Computed values

With PBEsol (partly with r2SCAN force constants) + T-matrix and Boltzmann transport, we obtain for V on Al's site in zinc-blende AlAs (space group F-43m) (neutral, 2 unpaired electrons, 1e20 defects/cm³) (remark: the same calculation in r2SCAN missed its lab check; leaves out scattering by the defect's spin or reorientation) a κ_ph at 300 K for a 20 nm phonon-boundary scattering length of 6.88 W/mK, a κ_ph at 300 K for a 100 nm phonon-boundary scattering length of 15.2 W/mK and a κ_ph at 300 K for a 1000 nm phonon-boundary scattering length of 29.8 W/mK. With r2SCAN + T-matrix and Boltzmann transport, we obtain for a H atom occupying an O lattice site in alpha-Al2O3 (space group R-3c) (H shifted off its lattice site (interstitial-like, adjacent vacancy), net defect charge -1, no phonon scattering by carriers, direction-averaged) (remark: this method missed its lab check on dopants that give free carriers; the defect's scattering is probably a little low) a 300 K lattice thermal conductivity at a defect density of 1E17 cm-3 of 39.5 W/mK, a phononic thermal conductivity at 300 K with 1 × 10¹⁸ defects per cubic centimeter of 39.4 W/mK, a lattice thermal conductivity κ_l (300 K, 1e19 defects/cm³) of 38.0 W/mK, a lattice thermal conductivity κ_L (300 K, 1e20 defects/cm³) of 30.0 W/mK and a k_L (300 K, defect conc. 1e21 cm⁻³) of 15.0 W/mK. With PBEsol (partly with r2SCAN force constants) + T-matrix and Boltzmann transport, we obtain for a C atom occupying a Zr lattice site in monoclinic ZrO2 (q = 0, C displaced into an interstitial–vacancy-like geometry, isotropic average) (remark: the same calculation in r2SCAN missed its lab check; the host's anharmonic force constants fit less well than usual) a 300 K lattice thermal conductivity at a defect density of 1E17 cm-3 of 10.7 W/mK, a phononic thermal conductivity at 300 K with 1 × 10¹⁸ defects per cubic centimeter of 10.7 W/mK, a lattice thermal conductivity κ_l (300 K, 1e19 defects/cm³) of 10.3 W/mK, a lattice thermal conductivity κ_L (300 K, 1e20 defects/cm³) of 8.10 W/mK and a k_L (300 K, defect conc. 1e21 cm⁻³) of 4.03 W/mK. Calculations on a Pt atom occupying a Si lattice site in 4H-SiC (hexagonal Si position in the 4H lattice, charge q = -1, 3 unpaired e⁻, free-carrier scattering omitted, defects at 1E20/cm3) with r2SCAN + T-matrix and Boltzmann transport (remark: this method missed its lab check on dopants that give free carriers; the defect's scattering is probably a little low; leaves out scattering by the defect's spin or reorientation) yield a 300 K lattice thermal conductivity k_⊥c of 141 W/mK and a lattice thermal conductivity along the c axis at 300 K of 126 W/mK. Calculations on Nb on In's site in ZnInGaO4 (space group R3m) (ordered model, charge +2, no free-carrier scattering, 1e20 defects/cm³, averaged over directions) with r2SCAN + T-matrix and Boltzmann transport (remark: this method missed its lab check on dopants that give free carriers; the defect's scattering is probably a little low; the change in the bonds probably reaches beyond the atoms calculated; the real, disordered material conducts heat much less well) yield a κ_ph at 300 K for a 20 nm phonon-boundary scattering length of 4.99 W/mK, a κ_ph at 300 K for a 100 nm phonon-boundary scattering length of 8.42 W/mK and a κ_ph at 300 K for a 1000 nm phonon-boundary scattering length of 14.0 W/mK. Calculations on a substitutional vanadium dopant in cubic diamond (C) (off-centre V configuration, q = +1, n_def = 1 × 10^20 cm^-3, phonon–electron scattering omitted) with PBEsol (partly with r2SCAN force constants) + T-matrix and Boltzmann transport (remark: the same calculation in r2SCAN missed its lab check on dopants that give free carriers; from a small supercell, whose images affect the defect strongly) yield a κ_L (300 K, defect mass perturbation only) of 715 W/mK and a lattice thermal conductivity at 300 K with defect scattering from force-constant changes only of 855 W/mK. Calculations on the F interstitial in diamond cubic Si (space group Fd-3m) (-1 charge state, excluding phonon scattering by free carriers) with r2SCAN + T-matrix and Boltzmann transport (remark: this method missed its lab check on dopants that give free carriers) yield a 300 K lattice thermal conductivity at a defect density of 1E17 cm-3 of 165 W/mK, a phononic thermal conductivity at 300 K with 1 × 10¹⁸ defects per cubic centimeter of 162 W/mK, a lattice thermal conductivity κ_l (300 K, 1e19 defects/cm³) of 148 W/mK, a lattice thermal conductivity κ_L (300 K, 1e20 defects/cm³) of 105 W/mK and a k_L (300 K, defect conc. 1e21 cm⁻³) of 56.0 W/mK. Calculations on a Cl atom occupying an O lattice site in B1 MgO (1×10²⁰ cm⁻³ of defects in the +1 charge state, neglecting phonon-carrier scattering) with r2SCAN + T-matrix and Boltzmann transport (remark: this method missed its lab check on dopants that give free carriers; the defect's scattering is probably a little low) yield a κ_ph at 300 K for a 20 nm phonon-boundary scattering length of 16.3 W/mK, a κ_ph at 300 K for a 100 nm phonon-boundary scattering length of 25.8 W/mK and a κ_ph at 300 K for a 1000 nm phonon-boundary scattering length of 35.1 W/mK. Calculations on a H atom occupying an O lattice site in beta-Ga2O3 (threefold-coordinated O site with two tetrahedral Ga neighbors, +1 charge state, free-carrier scattering neglected, directionally averaged) with HSE06 (partly with r2SCAN force constants) + T-matrix and Boltzmann transport (remark: the same calculation in r2SCAN missed its lab check on dopants that give free carriers; the defect's scattering is probably a little low) yield a 300 K lattice thermal conductivity at a defect density of 1E17 cm-3 of 16.2 W/mK, a phononic thermal conductivity at 300 K with 1 × 10¹⁸ defects per cubic centimeter of 16.2 W/mK, a lattice thermal conductivity κ_l (300 K, 1e19 defects/cm³) of 16.1 W/mK, a lattice thermal conductivity κ_L (300 K, 1e20 defects/cm³) of 14.9 W/mK and a k_L (300 K, defect conc. 1e21 cm⁻³) of 10.7 W/mK. Calculations on a Sn atom occupying an Al lattice site in wurtzite AlN (space group P6_3mc) (1×10²⁰ cm⁻³ of defects in the +1 charge state, neglecting phonon-carrier scattering) with HSE06 (partly with r2SCAN force constants) + T-matrix and Boltzmann transport (remark: the same calculation in r2SCAN missed its lab check on dopants that give free carriers; the defect's scattering is probably a little low) yield a 300 K lattice thermal conductivity k_⊥c of 136 W/mK and a lattice thermal conductivity along the c axis at 300 K of 137 W/mK. With HSE06 (partly with r2SCAN force constants) + T-matrix and Boltzmann transport, we obtain for the P interstitial in zinc-blende BAs (-1 charge state, excluding phonon scattering by free carriers) (remark: the same calculation in r2SCAN missed its lab check on dopants that give free carriers; from a small supercell, whose images affect the defect strongly) a 300 K lattice thermal conductivity at a defect density of 1E17 cm-3 of 1580 W/mK, a phononic thermal conductivity at 300 K with 1 × 10¹⁸ defects per cubic centimeter of 1240 W/mK, a lattice thermal conductivity κ_l (300 K, 1e19 defects/cm³) of 481 W/mK, a lattice thermal conductivity κ_L (300 K, 1e20 defects/cm³) of 137 W/mK and a k_L (300 K, defect conc. 1e21 cm⁻³) of 57.0 W/mK. Calculations on a Fe atom occupying a Hf lattice site in monoclinic HfO2 (charge state -1, 5 unpaired electrons, free-carrier scattering neglected, defect concentration 1 × 10²⁰ cm⁻³, directionally averaged) with HSE06 (partly with r2SCAN force constants) + T-matrix and Boltzmann transport (remark: the same calculation in r2SCAN missed its lab check on dopants that give free carriers; the defect's scattering is probably a little low; leaves out scattering by the defect's spin or reorientation; the host's anharmonic force constants fit less well than usual) yield a κ_ph at 300 K for a 20 nm phonon-boundary scattering length of 4.97 W/mK, a κ_ph at 300 K for a 100 nm phonon-boundary scattering length of 7.46 W/mK and a κ_ph at 300 K for a 1000 nm phonon-boundary scattering length of 10.2 W/mK. Calculations on a Ru atom occupying a B lattice site in zinc-blende BP (space group F-43m) (+1 charge state, excluding phonon scattering by free carriers) with HSE06 (partly with r2SCAN force constants) + T-matrix and Boltzmann transport (remark: the same calculation in r2SCAN missed its lab check on dopants that give free carriers; from a small supercell, whose images affect the defect strongly) yield a 300 K lattice thermal conductivity at a defect density of 1E17 cm-3 of 528 W/mK, a phononic thermal conductivity at 300 K with 1 × 10¹⁸ defects per cubic centimeter of 488 W/mK, a lattice thermal conductivity κ_l (300 K, 1e19 defects/cm³) of 361 W/mK, a lattice thermal conductivity κ_L (300 K, 1e20 defects/cm³) of 161 W/mK and a k_L (300 K, defect conc. 1e21 cm⁻³) of 47.5 W/mK. Calculations on a Ti atom occupying a Sn lattice site in rutile SnO2 (space group P4_2/mnm) (uncharged defects, concentration 1×10^20 cm^-3) with PBEsol (partly with r2SCAN force constants) + T-matrix and Boltzmann transport (remark: the same calculation in r2SCAN missed its lab check) yield a 300 K lattice thermal conductivity k_⊥c of 30.0 W/mK and a lattice thermal conductivity along the c axis at 300 K of 43.3 W/mK. With r2SCAN + T-matrix and Boltzmann transport, we obtain for a Ge atom occupying an Al lattice site in zinc-blende AlP (1×10²⁰ cm⁻³ of defects in the +1 charge state, neglecting phonon-carrier scattering) (remark: this method missed its lab check on dopants that give free carriers; the defect's scattering is probably a little low) a lattice thermal conductivity at 300 K with defect scattering from force-constant changes only of 94.8 W/mK. With r2SCAN + T-matrix and Boltzmann transport, we obtain for a Sn atom occupying an In lattice site in bixbyite In2O3 (space group Ia-3) (In position of site symmetry S6, defect charge +1, electron-phonon scattering not included) (remark: this method missed its lab check on dopants that give free carriers; the defect's scattering is probably a little low) a 300 K lattice thermal conductivity at a defect density of 1E17 cm-3 of 13.4 W/mK, a phononic thermal conductivity at 300 K with 1 × 10¹⁸ defects per cubic centimeter of 13.4 W/mK, a lattice thermal conductivity κ_l (300 K, 1e19 defects/cm³) of 13.4 W/mK, a lattice thermal conductivity κ_L (300 K, 1e20 defects/cm³) of 13.2 W/mK and a k_L (300 K, defect conc. 1e21 cm⁻³) of 12.0 W/mK.